Simulation summary

Compound; Space group; System; Method; Remark; Result
Br⁺ fragment ion production via e⁻ + AsFBr2 → AsFBr + Br⁺ + 2e⁻ in the gas phase; -; -; CCSD(T)//ωB97X-D3(BJ); not checked against measurements; 0 K thermochemical threshold energy 14.32 eV
(110) surface of silicon with every outermost atom terminated by a single hydrogen atom; -; etch step (*Si)(*SiH)2SiH + H2(g) → (*Si)(*SiH)SiH2 + *SiH2 (H2 breaking the Si-Si chain bond), A_cell = 1.25 nm²; r²SCAN+rVV10; this method missed its lab check on barriers; "forward barrier from the adsorbed state 2.88 eV; E_TS (relative to separated reactants) 2.85 eV; energy barrier for the reverse reaction 2.03 eV"
hydroxylated α-Al2O3(0001) with 15.3 bridging OH/nm²; -; reaction O-H* + ZrCp(NMe2)3 → O-Zr(C5H5)(NMe2)2* + HNMe2 (first ligand exchange), in-plane supercell area 1.37 nm²; r²SCAN+rVV10; -; d(Zr-O) of the new bond, product 1.99 Å
planar-constrained hexagonal h-AlN with 8.33% of the cations replaced by Lu; -; zero pressure, one Al44Lu4N48 SQS; r²SCAN+rVV10; -; "V/N_cation 20.35 Å3; lattice constant ratio (c/a) 1.261"
amorphous Ta2O5 with 4.7 OH per 100 Å² of surface; -; reaction RuCp2 → Ru(C5H5)* + C5H5* (RuCp2 = bis(cyclopentadienyl)ruthenium), in-plane cell area 1.27 nm²; r²SCAN+rVV10; "this method missed its lab check on barriers; one patch of a glass that a learned potential made; the saddle may be that of another motion; the slab has a lower form"; "activation energy E_a referenced to the adsorbed state 2.51 eV; apparent activation energy relative to the separated reactants 1.35 eV"
amorphous In-Ga-Zn oxide (In:Ga:Zn = 3:2:1); -; "O atom (bonded to 1 In and 2 Ga; 3.62 Å from the defect) at an O vacancy holding two H (charge 0; as two H on metals; the missing O was bonded to 2 In and 1 Zn; nearest metals In at 2.0 Å, Zn at 2.3 Å, In at 2.4 Å, Ga at 2.8 Å and Ga at 3.4 Å)"; LAK on r²SCAN geometries; "such values missed their lab check; a learned potential made the glass"; C_Q (e²qQ/h) of ¹⁷O 5.12 MHz
cyclo[C(CH3)(NCH3)N(CH3)Si](ads) on Ru(10-11); -; -; rev-vdW-DF2; "a pose with a barely broken bond is lower; some starts fell apart, so it may be short-lived"; "net QTAIM charge on the adsorbate 0.00 e; work function change upon adsorption at one adsorbate per 0.93 nm² -1.07 eV; ω_max of the adsorbate (harmonic) 3009 cm⁻¹"
reaction Al(acac)(CH3)2* → Al(acac)(CH3)* + CH3* on Al-terminated θ-CuAl2(001); -; acac: acetylacetonate; optB88-vdW//rev-vdW-DF2; this method puts whole depositions too far uphill; surface reaction energy ΔE, each adsorbate in its own cell -0.14 eV
reaction 11/3 CoAl(s) + Co(CO)3(NO)(g) → 4/3 Al2O3(s) + AlN(s) + 14/3 Co(s) + 3 C(s); -; -; r²SCAN+rVV10//rev-vdW-DF2; this method missed its lab check, putting depositions too far uphill; "electronic energy change of the reaction, ΔE -17.53 eV; reaction free energy at 200 °C with each gas at 1 bar -15.76 eV; reaction free energy at 300 °C with each gas at 1 bar -15.41 eV; reaction free energy at 400 °C with each gas at 1 bar -15.05 eV"
cubic yttrium(III) oxide; Ia-3, #206; Ti(i); r²SCAN with HSE06 band edges; "a lower state may be missing; an unsure finite-size correction; such peaks were too low in GaN"; luminescence band maximum for radiative capture of a hole by the defect with charge +2 1.78 eV
surface reaction Ni(CH3C(O)CC(CH3)O)(ads) → Ni(ads) + CH3C(O)CC(CH3)O(ads) on NiAl(110), Al/Ni-terminated; -; -; RPBE//rev-vdW-DF2; this method puts whole depositions too far uphill; surface reaction energy ΔE, each adsorbate in its own cell 0.09 eV
cubic strontium disilicide; -; geometry optimized at the r²SCAN level; r²SCAN with spin–orbit coupling + Boltzmann transport with a constant mean free path; "not checked against measurements; its Fermi surface is small, so slight doping could change this greatly; it has a gap, or nearly one, in some functional, so may be no metal"; "transverse Lorentz-force magnetoresistance Δρ/ρ (mean over three axes, B × MFP = 100 T nm) 5.5 %; transverse Lorentz-force magnetoresistance Δρ/ρ (mean over three axes, B × MFP = 1000 T nm) 190 %; three-axis-averaged longitudinal orbital magnetoresistance at Bλ = 100 T·nm 0.72 %; three-axis-averaged longitudinal orbital magnetoresistance at Bλ = 1000 T·nm 6.0 %"